Computed values

[DFT-PBEsol] ScBiS3 (space group P21/m): directional harmonic mean hole mass ⟨1/m_h*⟩⁻¹ = 0.613 mₑ, G_H = 17.46 GPa, modulus of elasticity (Hill average) = 44.96 GPa, isotropic Poisson ratio (VRH) = 0.288, longitudinal acoustic velocity (polycrystalline average) = 3.539 km s⁻¹, polycrystalline shear wave velocity = 1.932 km s⁻¹
[DFT-PBEsol] Ca1 Lu2 O4 (space group Fd-3m, no. 227) (remark: doubtful): directional harmonic mean hole mass ⟨1/m_h*⟩⁻¹ = 1.668 mₑ
[DFT-r2SCAN] Cl1 H1 N2 Sr4 (space group R-3m, no. 166) (remark: doubtful): directional harmonic mean hole mass ⟨1/m_h*⟩⁻¹ = 3.250 mₑ
[DFT-PBEsol] Au3TlTiS4 (space group P-43m): directional harmonic mean hole mass ⟨1/m_h*⟩⁻¹ = 0.442 mₑ, G_H = 11.09 GPa, modulus of elasticity (Hill average) = 31.19 GPa, elastic stiffness coefficient c11 = 84.26 GPa, elastic stiffness coefficient c12 = 41.47 GPa, elastic stiffness coefficient c44 = 6.91 GPa
[r²SCAN+rVV10] InSbS3 (space group C2/m): directional harmonic mean hole mass ⟨1/m_h*⟩⁻¹ = 0.776 mₑ
[r²SCAN+D3(BJ)] Fr3ScF6 (space group I4/m): directional harmonic mean hole mass ⟨1/m_h*⟩⁻¹ = 3.518 mₑ
[DFT (LDA)] Ag1 F5 Ga1 Rb1 (space group Pmmm, no. 47) (remark: doubtful): directional harmonic mean hole mass ⟨1/m_h*⟩⁻¹ = 6.498 mₑ
[DFT-r2SCAN] Ag2 S3 Se1 Si1 Zn1 (space group P1, no. 1) (remark: doubtful): directional harmonic mean hole mass ⟨1/m_h*⟩⁻¹ = 0.895 mₑ
[mBEEF] Ba1 Cl2 Hg1 O2 Sn1 (space group Cm, no. 8) (remark: doubtful): directional harmonic mean hole mass ⟨1/m_h*⟩⁻¹ = 2.315 mₑ
[BEEF-vdW] C4 Cd1 N4 Pb1 S4 (space group C2, no. 5) (remark: doubtful: it relaxed to a cell whose proportions differ from the given one's by over 8%): directional harmonic mean hole mass ⟨1/m_h*⟩⁻¹ = 3.972 mₑ
[DFT-PBEsol] Cu3Y2AlO6 (space group C2/m): directional harmonic mean hole mass ⟨1/m_h*⟩⁻¹ = 2.488 mₑ, maximum zone-centre phonon frequency ω_max of the modelled cell = 700.3 cm^-1
[DFT-r2SCAN] ordered Na0.25Li0.75Cl0.75Br0.25 (space group Pm-3m, no. 221) (remark: doubtful): directional harmonic mean hole mass ⟨1/m_h*⟩⁻¹ = 1.144 mₑ
[mBJ] Ag1 As1 Ca1 S4 (space group I-4, no. 82): directional harmonic mean hole mass ⟨1/m_h*⟩⁻¹ = 2.669 mₑ
[DFT (LDA)] CdZn2S3 (space group I-4m2), +2.25% biaxial strain in the (001) plane: directional harmonic mean hole mass ⟨1/m_h*⟩⁻¹ = 0.322 mₑ, energy difference ΔE with respect to the unstrained lattice = 5.035 meV/atom, average of the two in-plane principal stresses (tension taken as positive) = 1.700 GPa
[DFT-r2SCAN] Na2 Rb2 S3 Se1 Zr1 (space group P1, no. 1) (remark: doubtful): directional harmonic mean hole mass ⟨1/m_h*⟩⁻¹ = 3.360 mₑ
[vdW-DF] C1 N4 Zr2 (space group P-3m1, no. 164): directional harmonic mean hole mass ⟨1/m_h*⟩⁻¹ = 2.263 mₑ